Calculated properties

r2SCAN on HSE06 geometries run on periclase (MgO), Ti dopant on a Mg site (Ti_Mg), charge +1, spin 1/2, about D4h symmetry finished: net spin on all the Mg atoms = 0.01 electrons, net spin on all the O atoms = 0.11 electrons, net spin on all the Ti atoms = 0.88 electrons